cubic PtIn₂ [#225] by r²SCAN -> elastic stiffness coefficient c44 32.93 GPa, Poisson's ratio νH in the Hill approximation 0.368, longitudinal wave velocity of the polycrystalline aggregate 3.730 km/s, transverse sound velocity vt of the polycrystalline aggregate 1.704 km/s, Debye temperature derived from elastic moduli 204.2 K
LiBrF6 [R-3] by vdW-DF-C09 (remark: doubtful: it relaxed to a cell whose proportions differ from the given one's by over 8%) -> elastic stiffness coefficient c44 7.59 GPa
hexagonal Cr₄ZnSiC₂ [#187] by SevenNet-l3i5 (machine-learned potential) -> elastic stiffness coefficient c44 44.04 GPa
hexagonal YFe₃GaBi [#187] by SevenNet-l3i5 (machine-learned potential) (remark: not the ground state) -> elastic stiffness coefficient c44 23.99 GPa
TaW2Ge3Si3 [I4mm] by PET-OMat-S (machine-learned potential) -> elastic stiffness coefficient c44 146.9 GPa, Poisson's ratio νH in the Hill approximation 0.199, longitudinal wave velocity of the polycrystalline aggregate 5.833 km/s, transverse sound velocity vt of the polycrystalline aggregate 3.577 km/s, Debye temperature derived from elastic moduli 478.2 K
tetragonal Ti₂RhCu [#123] by MACE-MPA-0 (machine-learned potential) -> elastic stiffness coefficient c44 64.21 GPa, Poisson's ratio νH in the Hill approximation 0.416
trigonal GaIn₂PAs₂ [#156] by PET-OMAD-S (machine-learned potential) -> elastic stiffness coefficient c44 25.26 GPa, Poisson's ratio νH in the Hill approximation 0.290, Vickers hardness predicted by an empirical model 4.394 GPa, longitudinal wave velocity of the polycrystalline aggregate 4.339 km/s, transverse sound velocity vt of the polycrystalline aggregate 2.361 km/s, Debye temperature derived from elastic moduli 266.5 K
tetragonal WMoO₆ [#123] by PET-OMAD-S (machine-learned potential) -> elastic stiffness coefficient c44 64.36 GPa
trigonal InGaAlAs₃ [#156] by PET-MAD-S 1.6 (machine-learned potential) -> elastic stiffness coefficient c44 30.43 GPa, Poisson's ratio νH in the Hill approximation 0.267, Vickers hardness predicted by an empirical model 5.158 GPa, longitudinal wave velocity of the polycrystalline aggregate 4.683 km/s, transverse sound velocity vt of the polycrystalline aggregate 2.642 km/s, Debye temperature derived from elastic moduli 300.5 K
tetragonal SnGeS₂ [#123] by PET-OMat-S (machine-learned potential) -> elastic stiffness coefficient c44 15.50 GPa, Poisson's ratio νH in the Hill approximation 0.274, longitudinal wave velocity of the polycrystalline aggregate 4.338 km/s, transverse sound velocity vt of the polycrystalline aggregate 2.421 km/s, Debye temperature derived from elastic moduli 283.5 K
trigonal MgBe₂P₂ [#164] by CHGNet 0.3.0 (machine-learned potential) -> elastic stiffness coefficient c44 7.00 GPa, Poisson's ratio νH in the Hill approximation 0.100, longitudinal wave velocity of the polycrystalline aggregate 4.070 km/s, transverse sound velocity vt of the polycrystalline aggregate 2.713 km/s, Debye temperature derived from elastic moduli 362.9 K
tetragonal TiAlN₂ [#115] by PET-MAD-S 1.6 (machine-learned potential) -> elastic stiffness coefficient c44 120.2 GPa, Poisson's ratio νH in the Hill approximation 0.286, longitudinal wave velocity of the polycrystalline aggregate 9.266 km/s, transverse sound velocity vt of the polycrystalline aggregate 5.072 km/s, Debye temperature derived from elastic moduli 749.2 K
tetragonal hafnium oxide by PET-OMAD-S (machine-learned potential) -> elastic stiffness coefficient c44 28.42 GPa, Poisson's ratio νH in the Hill approximation 0.324 [observed: HfO2 (phase not stated): Poisson's ratio 0.2]
cubic manganese [#229] by PBE -> elastic stiffness coefficient c44 124.0 GPa, Poisson's ratio νH in the Hill approximation 0.398 [observed: Mn (A12, I-43m): Poisson's ratio 0.236]
rhombohedral PdNiSi₄ [#166] by PET-OMat-S (machine-learned potential) (remark: doubtful: it relaxed to a cell whose proportions differ from the given one's by over 8%) -> elastic stiffness coefficient c44 27.82 GPa, Poisson's ratio νH in the Hill approximation 0.388, longitudinal wave velocity of the polycrystalline aggregate 5.815 km/s, transverse sound velocity vt of the polycrystalline aggregate 2.490 km/s, Debye temperature derived from elastic moduli 340.9 K
hexagonal Ru₄GeSi [#174] by PET-OMat-S (machine-learned potential) -> elastic stiffness coefficient c44 111.6 GPa
trigonal GaAl₂P₂Sb [#156] by MACE-MPA-0 (machine-learned potential) -> elastic stiffness coefficient c44 32.15 GPa, Poisson's ratio νH in the Hill approximation 0.299, Vickers hardness predicted by an empirical model 5.191 GPa, longitudinal wave velocity of the polycrystalline aggregate 5.741 km/s, transverse sound velocity vt of the polycrystalline aggregate 3.076 km/s, Debye temperature derived from elastic moduli 357.5 K
trigonal Cu₄S₃Se [#156] by MACE-MPA-0 (machine-learned potential) -> elastic stiffness coefficient c44 17.27 GPa
Cd6S3Se2Te [P3m1] by SevenNet-l3i5 (machine-learned potential) -> elastic stiffness coefficient c44 12.40 GPa
rhombohedral LaAl₃O₆ [#146], fixed InAl₃O₆ cell by MACE-MPA-0 (machine-learned potential) -> elastic stiffness coefficient c44 88.58 GPa, Poisson's ratio νH in the Hill approximation 0.288, longitudinal wave velocity of the polycrystalline aggregate 8.545 km/s, transverse sound velocity vt of the polycrystalline aggregate 4.664 km/s, Debye temperature derived from elastic moduli 725.9 K
tetragonal Pb₄CdSe₅ [#139] by PET-OMat-S (machine-learned potential) -> elastic stiffness coefficient c44 12.05 GPa, Poisson's ratio νH in the Hill approximation 0.277
In2AlGaSb4 [P3m1] by PET-OMAD-S (machine-learned potential) -> elastic stiffness coefficient c44 19.38 GPa
trigonal SnSi₇C₈ [#156] by PET-OMat-S+D3(BJ) (machine-learned potential) -> elastic stiffness coefficient c44 129.3 GPa
trigonal tin nitride [#159] by PET-MAD-S 1.6 (machine-learned potential) -> elastic stiffness coefficient c44 44.01 GPa
tetragonal MoWB₂ [#109] by MACE-MPA-0 (machine-learned potential) -> elastic stiffness coefficient c44 252.9 GPa
rhombohedral CdInScO₄ [#160] by SevenNet-l3i5 (machine-learned potential) -> elastic stiffness coefficient c44 30.25 GPa, Poisson's ratio νH in the Hill approximation 0.370, longitudinal wave velocity of the polycrystalline aggregate 5.689 km/s, transverse sound velocity vt of the polycrystalline aggregate 2.582 km/s, Debye temperature derived from elastic moduli 357.7 K
trigonal TaW₂CN₂ [#156] by PET-OMat-S (machine-learned potential) -> elastic stiffness coefficient c44 159.8 GPa, Poisson's ratio νH in the Hill approximation 0.267, longitudinal wave velocity of the polycrystalline aggregate 6.314 km/s, transverse sound velocity vt of the polycrystalline aggregate 3.562 km/s, Debye temperature derived from elastic moduli 535.6 K
rhombohedral AgAlSSe [#160] by PET-OMAD-S+D3(BJ) (machine-learned potential) -> elastic stiffness coefficient c44 7.39 GPa, Poisson's ratio νH in the Hill approximation 0.422, longitudinal wave velocity of the polycrystalline aggregate 4.152 km/s, transverse sound velocity vt of the polycrystalline aggregate 1.523 km/s, Debye temperature derived from elastic moduli 183.3 K
tetragonal Cu₂CdTiSe₄ [#121] by SevenNet-l3i5 (machine-learned potential) -> elastic stiffness coefficient c44 18.63 GPa, Poisson's ratio νH in the Hill approximation 0.383, longitudinal wave velocity of the polycrystalline aggregate 3.811 km/s, transverse sound velocity vt of the polycrystalline aggregate 1.659 km/s, Debye temperature derived from elastic moduli 192.8 K
MgAl2As2 [R-3m] by PET-MAD-S 1.6 (machine-learned potential) -> elastic stiffness coefficient c44 27.77 GPa
trigonal PtSiCSn [#156] by MACE-MPA-0 (machine-learned potential) -> elastic stiffness coefficient c44 12.92 GPa
tetragonal Sn₂GeSi [#115] by PBEsol -> elastic stiffness coefficient c44 42.62 GPa, Poisson's ratio νH in the Hill approximation 0.248, Vickers hardness predicted by an empirical model 5.149 GPa, longitudinal wave velocity of the polycrystalline aggregate 4.485 km/s, transverse sound velocity vt of the polycrystalline aggregate 2.595 km/s, Debye temperature derived from elastic moduli 283.4 K